Task: estimate the r²SCAN result for HfO$_2$, orthorhombic, space group Pbcn (No. 60) (on a (001) polar-phase template at +1% epitaxial strain, each phase in its own minimum-energy orientation) (remark: not checked against measurements).
Answer: shortest pseudocubic lattice parameter 5.080 angstrom, intermediate pseudo-cubic cell parameter 5.299 angstrom and longest pseudocubic lattice parameter 5.590 angstrom

Task: estimate the PBEsol result for antipolar orthorhombic (Pbca) Hf0.5Zr0.5O2 with Al on 12.5% of the cation sites and F on 6.25% of the anion sites (stress-free, one quasi-random Hf14Zr14Al4O60F4 cell) (remark: not checked against measurements).
Answer: shortest pseudocubic lattice parameter 4.993 angstrom, intermediate pseudo-cubic cell parameter 5.044 angstrom and longest pseudocubic lattice parameter 5.201 angstrom

Q: What does r²SCAN give for Hf$_{0.5}$Zr$_{0.5}$O$_2$ in the antipolar orthorhombic Pbca structure with a non-compensated O vacancy content of 3.12% (per O site) (zero stress, one Hf$_{16}$Zr$_{16}$O$_{62}$ special quasirandom structure (SQS)) (remark: not checked against measurements)?
A: The shortest pseudocubic lattice parameter is 5.028 angstrom, the intermediate pseudo-cubic cell parameter is 5.062 angstrom and the longest pseudocubic lattice parameter is 5.248 angstrom.

Task: estimate the r²SCAN result for monoclinic (P21/c) Hf0.5Zr0.5O2 with Ce on 6.25% of the cation sites (clamped to the polar phase's (111) plane at +2% biaxial strain, in its own lowest orientation, one quasi-random Hf15Zr15Ce2O64 cell) (remark: not checked against measurements).
Answer: shortest pseudocubic lattice parameter 4.998 angstrom, intermediate pseudo-cubic cell parameter 5.155 angstrom and longest pseudocubic lattice parameter 5.353 angstrom

Q: What does r²SCAN give for 3.12 cat.% Ca-doped tetragonal ZrO$_2$ (P42/nmc) with 1.56% compensating plus 3.12% uncompensated vacancies on the O sites (zero stress, one Zr$_{31}$CaO$_{61}$ special quasirandom structure (SQS)) (remark: not checked against measurements)?
A: The shortest pseudocubic lattice parameter is 5.097 angstrom, the intermediate pseudo-cubic cell parameter is 5.098 angstrom and the longest pseudocubic lattice parameter is 5.204 angstrom.

Task: estimate the PBEsol result for Al-doped m-Hf$_{0.5}$Zr$_{0.5}$O$_2$ (P21/c), 6.25 cat% Al, with 1.56% compensating O vacancies (+2% biaxial strain relative to the polar phase's (001) plane, lowest-energy orientation for this phase, one Hf$_{15}$Zr$_{15}$Al$_2$O$_{63}$ SQS cell) (remark: not checked against measurements).
Answer: shortest pseudocubic lattice parameter 5.115 angstrom, intermediate pseudo-cubic cell parameter 5.117 angstrom and longest pseudocubic lattice parameter 5.335 angstrom

Task: estimate the r²SCAN+rVV10 result for Ba-doped tetragonal (P42/nmc) ZrO$_2$ with Ba on 3.12% of cation sites and compensating vacancies on 1.56% of O sites (-3% biaxial strain relative to the polar phase's (111) plane, lowest-energy orientation for this phase, one Zr$_{31}$BaO$_{63}$ SQS cell) (remark: not checked against measurements; the tetragonal cell is distorted, and is tetragonal only on average).
Answer: shortest pseudocubic lattice parameter 5.130 angstrom, intermediate pseudo-cubic cell parameter 5.136 angstrom and longest pseudocubic lattice parameter 5.283 angstrom

Q: What does r²SCAN give for Al-doped tetragonal (P42/nmc) HfO$_2$ with Al on 6.25% of cation sites and compensating vacancies on 1.56% of O sites (-3% biaxial strain relative to the polar phase's (001) plane, lowest-energy orientation for this phase, one Hf$_{30}$Al$_2$O$_{63}$ SQS cell) (remark: not checked against measurements; the tetragonal cell is distorted, and is tetragonal only on average)?
A: The shortest pseudocubic lattice parameter is 4.860 angstrom, the intermediate pseudo-cubic cell parameter is 5.086 angstrom and the longest pseudocubic lattice parameter is 5.252 angstrom.

Q: What does LDA give for Sr-doped m-ZrO$_2$ (P21/c), 3.12 cat% Sr, with 1.56% compensating O vacancies (+2% biaxial strain relative to the polar phase's (111) plane, lowest-energy orientation for this phase, one Zr$_{31}$SrO$_{63}$ SQS cell) (remark: not checked against measurements)?
A: The shortest pseudocubic lattice parameter is 4.934 angstrom, the intermediate pseudo-cubic cell parameter is 5.089 angstrom and the longest pseudocubic lattice parameter is 5.306 angstrom.

Q: What does r²SCAN give for P21/c Hf$_{0.5}$Zr$_{0.5}$O$_2$ with 12.5% of the cations replaced by Y and 6.25% by W (zero stress, one Hf$_{13}$Zr$_{13}$Y$_4$W$_2$O$_{64}$ special quasirandom structure (SQS)) (remark: not checked against measurements)?
A: The shortest pseudocubic lattice parameter is 5.163 angstrom, the intermediate pseudo-cubic cell parameter is 5.222 angstrom and the longest pseudocubic lattice parameter is 5.334 angstrom.

Q: What does PBEsol give for antipolar orthorhombic (Pbca) ZrO2 with Y on 12.5% of the cation sites and compensating vacancies on 3.12% of the O sites, with the dopants filling adjacent cation planes in turn, normal to the polar phase's c axis (stress-free, Zr28Y4O62 cell)?
A: The shortest pseudocubic lattice parameter is 5.076 angstrom, the intermediate pseudo-cubic cell parameter is 5.130 angstrom and the longest pseudocubic lattice parameter is 5.231 angstrom.

Q: What does r²SCAN+rVV10 give for antipolar orthorhombic Pbca HfO$_2$ with a zirconium cation fraction of 25% (zero stress, one Hf$_{24}$Zr$_8$O$_{64}$ special quasirandom structure (SQS))?
A: The shortest pseudocubic lattice parameter is 5.002 angstrom, the intermediate pseudo-cubic cell parameter is 5.056 angstrom and the longest pseudocubic lattice parameter is 5.229 angstrom.

Q: What does r²SCAN+rVV10 give for Al-substituted Pbca ZrO$_2$ (antipolar orthorhombic), Al/(all cations) = 6.25%, compensating O vacancy site fraction = 1.56% (0% biaxial strain relative to the polar phase's (111) plane, lowest-energy orientation for this phase, one Zr$_{30}$Al$_2$O$_{63}$ SQS cell) (remark: not checked against measurements)?
A: The shortest pseudocubic lattice parameter is 5.046 angstrom, the intermediate pseudo-cubic cell parameter is 5.079 angstrom and the longest pseudocubic lattice parameter is 5.235 angstrom.

Task: estimate the LDA result for monoclinic (P21/c) ZrO2 with Ga on 6.25% of the cation sites and compensating vacancies on 1.56% of the O sites (clamped to the polar phase's (111) plane at +1% biaxial strain, in its own lowest orientation, one quasi-random Zr30Ga2O63 cell) (remark: not checked against measurements).
Answer: shortest pseudocubic lattice parameter 4.900 angstrom, intermediate pseudo-cubic cell parameter 5.048 angstrom and longest pseudocubic lattice parameter 5.240 angstrom

Task: estimate the r²SCAN+rVV10 result for P21/c Hf$_{0.5}$Zr$_{0.5}$O$_2$ with 6.25% of the cations replaced by Ge (+1% biaxial strain relative to the polar phase's (001) plane, lowest-energy orientation for this phase, one Hf$_{15}$Zr$_{15}$Ge$_2$O$_{64}$ SQS cell) (remark: not checked against measurements).
Answer: shortest pseudocubic lattice parameter 5.068 angstrom, intermediate pseudo-cubic cell parameter 5.136 angstrom and longest pseudocubic lattice parameter 5.330 angstrom

Q: What does PBEsol give for Er-substituted Pbca ZrO$_2$ (antipolar orthorhombic), Er/(all cations) = 6.25%, compensating O vacancy site fraction = 1.56% (zero stress, one Zr$_{30}$Er$_2$O$_{63}$ special quasirandom structure (SQS)) (remark: not checked against measurements)?
A: The shortest pseudocubic lattice parameter is 5.037 angstrom, the intermediate pseudo-cubic cell parameter is 5.099 angstrom and the longest pseudocubic lattice parameter is 5.258 angstrom.

Q: What does LDA give for co-substituted antipolar Pbca-Hf$_{0.5}$Zr$_{0.5}$O$_2$ with Ta at a cation fraction of 6.25% and N at an anion fraction of 3.12% (zero stress, one Hf$_{15}$Zr$_{15}$Ta$_2$O$_{62}$N$_2$ special quasirandom structure (SQS)) (remark: not checked against measurements)?
A: The shortest pseudocubic lattice parameter is 4.961 angstrom, the intermediate pseudo-cubic cell parameter is 5.014 angstrom and the longest pseudocubic lattice parameter is 5.185 angstrom.

Q: What does LDA give for non-polar orthorhombic (Pbcn) HfO2 with La on 3.12% of the cation sites and F on 1.56% of the anion sites (stress-free, one quasi-random Hf31LaO63F cell) (remark: not checked against measurements)?
A: The shortest pseudocubic lattice parameter is 4.917 angstrom, the intermediate pseudo-cubic cell parameter is 5.152 angstrom and the longest pseudocubic lattice parameter is 5.624 angstrom.

Task: estimate the LDA result for Ge-doped m-ZrO$_2$ (space group P21/c), 6.25 cat.% Ge, with uncompensated O vacancies at 3.12% of O sites (zero stress, one Zr$_{30}$Ge$_2$O$_{62}$ special quasirandom structure (SQS)) (remark: not checked against measurements).
Answer: shortest pseudocubic lattice parameter 5.091 angstrom, intermediate pseudo-cubic cell parameter 5.162 angstrom and longest pseudocubic lattice parameter 5.265 angstrom

Task: estimate the r²SCAN result for non-polar orthorhombic (Pbcn) Hf0.5Zr0.5O2 with Sb on 12.5% of the cation sites and compensating vacancies on 3.12% of the O sites (stress-free, one quasi-random Hf14Zr14Sb4O62 cell) (remark: not checked against measurements).
Answer: shortest pseudocubic lattice parameter 4.981 angstrom, intermediate pseudo-cubic cell parameter 5.239 angstrom and longest pseudocubic lattice parameter 5.723 angstrom

Q: What does r²SCAN+rVV10 give for Ba-doped tetragonal (P42/nmc) HfO$_2$ with Ba on 6.25% of cation sites and compensating vacancies on 3.12% of O sites (0% biaxial strain relative to the polar phase's (001) plane, lowest-energy orientation for this phase, one Hf$_{30}$Ba$_2$O$_{62}$ SQS cell) (remark: not checked against measurements; the tetragonal cell is distorted, and is tetragonal only on average)?
A: The shortest pseudocubic lattice parameter is 5.013 angstrom, the intermediate pseudo-cubic cell parameter is 5.108 angstrom and the longest pseudocubic lattice parameter is 5.278 angstrom.

Q: What does r²SCAN give for Ba-doped tetragonal (P42/nmc) Hf$_{0.5}$Zr$_{0.5}$O$_2$ with Ba on 3.12% of cation sites and compensating vacancies on 1.56% of O sites (0% biaxial strain relative to the polar phase's (111) plane, lowest-energy orientation for this phase, one Zr$_{16}$Hf$_{15}$BaO$_{63}$ SQS cell) (remark: not checked against measurements; the tetragonal cell is distorted, and is tetragonal only on average)?
A: The shortest pseudocubic lattice parameter is 5.124 angstrom, the intermediate pseudo-cubic cell parameter is 5.153 angstrom and the longest pseudocubic lattice parameter is 5.182 angstrom.

Task: estimate the PBEsol result for Pbca HfO$_2$ doped with 6.25% Si on the cation sublattice plus 3.12% uncompensated vacancies on the O sublattice (zero stress, one Hf$_{30}$Si$_2$O$_{62}$ special quasirandom structure (SQS)) (remark: not checked against measurements).
Answer: shortest pseudocubic lattice parameter 4.970 angstrom, intermediate pseudo-cubic cell parameter 5.048 angstrom and longest pseudocubic lattice parameter 5.193 angstrom

Q: What does r²SCAN give for non-polar orthorhombic (Pbcn) HfO2 with Y on 6.25% of the cation sites, compensating vacancies on 1.56% of the O sites and uncompensated vacancies on 3.12% of the O sites (zero stress, one Hf$_{30}$Y$_2$O$_{61}$ special quasirandom structure (SQS)) (remark: not checked against measurements; an electronic state is unsure)?
A: The shortest pseudocubic lattice parameter is 4.938 angstrom, the intermediate pseudo-cubic cell parameter is 5.225 angstrom and the longest pseudocubic lattice parameter is 5.711 angstrom.

Q: What does PBEsol give for monoclinic (P21/c) ZrO2 with Mg on 3.12% of the cation sites and Ta on 6.25% of the cation sites (stress-free, one quasi-random Zr29Ta2MgO64 cell) (remark: not checked against measurements)?
A: The shortest pseudocubic lattice parameter is 5.113 angstrom, the intermediate pseudo-cubic cell parameter is 5.195 angstrom and the longest pseudocubic lattice parameter is 5.286 angstrom.

Q: What does r²SCAN+rVV10 give for monoclinic (P21/c) Hf0.5Zr0.5O2 with Sc on 6.25% of the cation sites and compensating vacancies on 1.56% of the O sites (clamped to the polar phase's (111) plane at +2% biaxial strain, in its own lowest orientation, one quasi-random Hf15Zr15Sc2O63 cell) (remark: not checked against measurements)?
A: The shortest pseudocubic lattice parameter is 4.958 angstrom, the intermediate pseudo-cubic cell parameter is 5.117 angstrom and the longest pseudocubic lattice parameter is 5.311 angstrom.

Q: What does PBEsol give for vacancy-compensated antipolar Pbca-HfO$_2$ (3.12 cation% Y, 3.12 cation% Gd, 1.56% of O sites vacant) (zero stress, one Hf$_{30}$YGdO$_{63}$ special quasirandom structure (SQS)) (remark: not checked against measurements)?
A: The shortest pseudocubic lattice parameter is 5.008 angstrom, the intermediate pseudo-cubic cell parameter is 5.076 angstrom and the longest pseudocubic lattice parameter is 5.234 angstrom.

Task: estimate the r²SCAN+rVV10 result for monoclinic (P21/c) ZrO2 with La on 6.25% of the cation sites and compensating vacancies on 1.56% of the O sites (clamped to the polar phase's (001) plane at +3% biaxial strain, in its own lowest orientation, one quasi-random Zr30La2O63 cell) (remark: not checked against measurements).
Answer: shortest pseudocubic lattice parameter 5.141 angstrom, intermediate pseudo-cubic cell parameter 5.239 angstrom and longest pseudocubic lattice parameter 5.459 angstrom

Task: estimate the r²SCAN+rVV10 result for t-phase Hf$_{0.5}$Zr$_{0.5}$O$_2$ (space group P42/nmc) with 3.12 cation% Gd and 3.12 cation% Ta (zero stress, one Hf$_{15}$Zr$_{15}$GdTaO$_{64}$ special quasirandom structure (SQS)) (remark: not checked against measurements).
Answer: shortest pseudocubic lattice parameter 5.071 angstrom, intermediate pseudo-cubic cell parameter 5.074 angstrom and longest pseudocubic lattice parameter 5.202 angstrom

Q: What does r²SCAN give for the tetragonal polymorph of ZrO$_2$ (P42/nmc) with 6.25% of its cations replaced by Y, one cation plane normal to the polar phase's b axis being filled before the adjacent one is started, and 1.56% of its O sites left vacant to balance the charge (relaxed lattice, Zr$_{30}$Y$_2$O$_{63}$ simulation cell)?
A: The shortest pseudocubic lattice parameter is 5.111 angstrom, the intermediate pseudo-cubic cell parameter is 5.113 angstrom and the longest pseudocubic lattice parameter is 5.209 angstrom.

Task: estimate the r²SCAN result for polar o-ZrO$_2$ with 6.25% of the cations replaced by Gd and 1.56% of the O sites left vacant as compensation (+1% biaxial strain relative to the polar phase's (001) plane, lowest-energy orientation for this phase, one Zr$_{30}$Gd$_2$O$_{63}$ SQS cell) (remark: not checked against measurements).
Answer: shortest pseudocubic lattice parameter 5.077 angstrom, intermediate pseudo-cubic cell parameter 5.150 angstrom and longest pseudocubic lattice parameter 5.345 angstrom

Q: What does PBEsol give for P21/c HfO$_2$ with N substituting on 6.25% of anion sites, charge-balanced by O vacancies at 3.12% site concentration (relaxed lattice, Hf$_{32}$O$_{58}$N$_4$ simulation cell) (remark: not checked against measurements)?
A: The shortest pseudocubic lattice parameter is 5.117 angstrom, the intermediate pseudo-cubic cell parameter is 5.169 angstrom and the longest pseudocubic lattice parameter is 5.285 angstrom.